At the PET-MAD-S 1.6 (machine-learned potential) level, rhombohedral C₃NbTaV₂ in R3m (remark: without LO-TO splitting) shows a highest zone-center phonon of 705 cm⁻¹.
According to mBEEF, tetragonal CaS₄W in I4₁/a has a theoretical smallest direct gap of 1.411 eV.
At the r2SCAN+D4 level, RbAgH2I4 in I222 shows a theoretical smallest direct gap of 3.519 eV.
At the AM05 level, MgO in P3m1 (on the lattice of ZnO) shows a theoretical band gap of 3.64 eV. Experimentally, unstrained MgO (NaCl type, Fm-3m) has a band gap of 8.0 eV.